Simulation summary

1. ordered InP0.5As0.5 [No. 31], Sb at the As position, 1 out of 8: LDA (remark: doubtful: it includes the strain energy of another functional's geometry) substitutional energy 0.43 eV
2. Ga2SeS [P-6m2], Cl substituting for S, 1 in 8: LDA (remark: doubtful: the moment doesn't fit the electron count, so bands are partly filled on this k-mesh) computed largest spacing between adjacent energy levels near the Fermi level 0.268 eV, computed E_LUMO − E_HOMO 0.000 eV
3. ordered PbSe0.8Te0.2 [No. 166]: r²SCAN (remark: doubtful) CBM effective mass 0.14 mₑ
4. Al3Ga3As4P2 [No. 1]: r²SCAN (remark: doubtful) CBM effective mass 0.36 mₑ
5. Zn3SSeTe(010) [No. 8], film thickness 8.2 Å: PET-MAD-S 1.6+D3(BJ) (machine-learned potential) surface energy 0.54 J/m^2
6. sylvite (potassium chloride), (110) surface plane, film thickness 11.0 Å: HSE06@PBE computed lowest direct bandgap 5.593 eV; vs observed: bulk KCl (NaCl type, Fm-3m): band gap 8.5 eV
7. ordered Sn0.5Si0.5O2 [No. 65], neutral O vacancy (4-fold site), supercell of 24 atoms: r²SCAN average outward displacement of the defect's nearest neighbors -0.208 Å, displacement d_max of the most displaced host atom 0.814 Å
8. GaCo3Fe2 [No. 123], neutral antisite Ga on the Fe sublattice, 24-atom supercell, referenced to the pure elements: PBEsol formation energy -0.66 eV
9. SbVTeSe3, atomically thin sheet: PBEsol density of states within about 0.4 eV of the Fermi energy 0.502 states/eV per atom, electron spin polarization in an energy window around EF 40.13 %, largest single-site spin moment (m_max) 1.081 Bohr magnetons, enthalpy of mixing from the two-dimensional end members SbVSe4 and SbVTe4 of the same structure type -0.585 meV/atom
10. CdCa3O4 [No. 65], Cl at the O position (next to 5 Ca and 1 Cd), 1 out of 16: r²SCAN substitutional energy 4.08 eV
11. GeSb2Se4 [No. 160], As at the Se position (next to 3 Sb), 1 out of 16: rev-vdW-DF2 substitutional energy 0.49 eV
12. BiSbSe3 [No. 160], atomically thin sheet, N = 3 layers: LDA VBM depth below vacuum 5.47 eV
13. barium disulfide (BaS2) [No. 15], neutral Li interstitial defect, Ba-rich environment, 24 atoms per supercell: PBEsol (remark: doubtful: it includes the strain energy of another functional's geometry) formation energy -0.91 eV
14. HfCoNiSi2 [P4/nmm], (100) surface, 7.4 Å film: LDA (remark: doubtful: it includes the strain energy of another functional's geometry) surface energy 2.80 J/m^2
15. Y2La(11-20) [No. 187], film thickness 5.4 Å: PET-OMat-S (machine-learned potential) surface energy 0.84 J/m^2
16. MoWGe2Si2 [No. 65], neutral W vacancy, 36-atom supercell, referenced to the pure elements: r²SCAN formation energy 2.39 eV